When Li2ScZrN3 [R3m] is calculated with r2SCAN, the net magnetic moment μ is 0.00 μ_B/atom.

We ran r2SCAN on Zr7Ir3 [P4/mbm] and found that its formation energy is -0.63 eV/atom.